First-principles data

We ran HSE06 on CsPbInCl6 [P312] (-1.6% uniaxial strain along [11-20]) and found that its mean atomic volume is 37.7 Å3/atom.
When the palladium platinum selenide PdPt$_{3}$Se$_{4}$ [C2/m] is calculated with optB88-vdW, the density of states within about 0.2 eV of the Fermi energy is 0.510 states/eV per atom.
When the Ta-W-Ti compound Ta$_{4}$WTi [P4/mmm] is calculated with MS-PBEl, the computed VBM–CBM gap is 0.00 eV.
When the zinc aluminum tin antimonide ZnAl$_{2}$SnSb$_{4}$ [I$\bar{4}$2m] is calculated with DD-r2SCANH, the computed direct band gap is 1.159 eV.
When Cs$_{2}$SbOF$_{5}$ [I4mm] is calculated with r2SCAN, the formation energy is -2.65 eV atom⁻¹.
When the strontium manganese oxide Sr$_{2}$MnO$_{3}$ [Immm] (-1% uniaxial strain along [010]) is calculated with r2SCAN, the min. optical phonon freq. at Γ (imag. as negative) is 125.9 cm-1.
When KRbN$_{2}$F [C2/m] is calculated with PBEsol, the polycrystalline longitudinal sound velocity is 3.761 km s⁻¹, the transverse acoustic velocity v$_{T}$ in polycrystalline form is 2.073 km s⁻¹ and the θ$_{D}$ from the mean sound velocity is 255.2 K.
We ran r2SCAN on Be$_{2}$Cd$_{3}$Se$_{2}$Te$_{3}$ [R3m] and found that its formation energy is -0.50 eV atom⁻¹.
We ran r2SCAN on FeB-type TiSi and found that its electron-phonon coupling parameter is 0.120 and its mean free path of electrons at 300 K is 15.67 nm.
When Ag (+0.75% biaxial strain in the (110) plane) is calculated with PBEsol, the electron-phonon coupling parameter is 0.127 and the mean free path of electrons at 300 K is 51.43 nm. In the lab, unstrained Ag (Fm-3m) shows an electron–phonon coupling constant of 0.13 (recommended thermodynamic lambda).
When HgCu$_{2}$BrCl$_{2}$I [P1] (+0.8% biaxial strain in the (001) plane) is calculated with HSE06, the longest Cl–neighbour distance in the first coordination sphere is 2.350 Å and the strain along the (001) plane normal is -1.006 %.
We ran r2SCAN on the indium gallium nitride In$_{5}$Ga$_{2}$N$_{7}$ [R3m] and found that its volumetric mass density is 6.690 g/cm3, its ⟨d$_{NN}$⟩ is 2.071 Å, its a is 3.432 Å, its unit-cell parameter c is 59.24 Å and its mean bond length between the N site and its 4 nearest neighbours is 2.108 Å.
When the potassium gallium hydride KGaH$_{2}$ [Cmcm] is calculated with PET-OMAD-S (machine-learned potential) (remark: without LO-TO splitting), the ω$_{max}$(Γ) is 1589 cm-1.
We ran LDA on L12 Pd$_{3}$Cr [Pm$\bar{3}$m] and found that its magnetic moment per atom is 0.00 μB per atom.
When the vanadium titanium selenide VTi$_{2}$Se$_{6}$ [R$\bar{3}$] is calculated with rVV10, the magnetic moment per atom is 0.13 μB per atom.
We ran HSE06 on ScRuNiIn [F-43m] and found that its C$_{44}$ is 88.32 GPa, its Poisson's ratio (Voigt–Reuss–Hill average) is 0.289, its polycrystalline longitudinal sound velocity is 5.446 km s⁻¹, its transverse acoustic velocity v$_{T}$ in polycrystalline form is 2.967 km s⁻¹ and its θ$_{D}$ from the mean sound velocity is 393.4 K.